Calculated properties

Bi1 Mg2 Rb2 Sb1 in P4mm, #99, -1% axial strain in the [001] direction
functional: GW (G₀W₀@PBE)
calculated band gap: 1.02 eV